Calculations on orthorhombic lanthanum indium oxide (start: r²SCAN) with GW (G0W0@r2SCAN) yield a calculated energy band gap of 4.70 eV. Calculations on AgCd2GaSe4 (I-42m) with an optimally tuned hybrid with spin-orbit coupling yield a calculated energy band gap of 1.79 eV. Experiment gives AgCd2GaSe4 (phase not stated) a band gap of 1.74 eV (77 K, approximate value). With hybrid DFT (HSE06), we obtain for PbTeO3 (lead(II) tellurite) (P4_1) a calculated energy band gap of 3.73 eV. Calculations on Na2MnF8 (Pnma) with hybrid DFT (HSE06) yield a calculated energy band gap of 2.02 eV. With G0W0 with spin-orbit coupling, we obtain for GeSiSe3 (C2/m) a calculated energy band gap of 1.69 eV. Calculations on Cs2NaVO4 (P2_1/m) with hybrid DFT (HSE06) yield a calculated energy band gap of 5.58 eV. With DFT (r2SCAN), we obtain for ZnInAlO4 (Cmcm) a calculated energy band gap of 2.22 eV. With hybrid DFT (HSE06), we obtain for Tl4GeS4 (Cc) a calculated energy band gap of 2.44 eV. Measurements on Tl4GeS4 (phase not stated) find a band gap of 2.1 eV. With hybrid DFT (HSE06), we obtain for InAsSe3 (Cmc2_1) a calculated energy band gap of 1.16 eV. With hybrid DFT (HSE06), we obtain for Sr4BiV6MoO22 (P1) a calculated energy band gap of 2.10 eV. With hybrid DFT (HSE06), we obtain for Y3In5O12 (Ia-3d) a calculated energy band gap of 3.46 eV. Calculations on La2MgGeO6 (R-3) with hybrid DFT (HSE06) yield a calculated energy band gap of 6.01 eV. With hybrid DFT (HSE06), we obtain for Hf4AuC2N (R-3m) a calculated energy band gap of 0.00 eV. Calculations on Sr2Pr2NiCrO8 (Amm2) with hybrid DFT (HSE06) (remark: 4f levels left out) yield a calculated energy band gap of 1.76 eV. Calculations on olivine-type Mg2SiSe4 with G0W0 with spin-orbit coupling yield a calculated energy band gap of 3.84 eV. With evGW0, we obtain for Cs4AuCl3 (P4/mmm) a calculated energy band gap of 4.51 eV.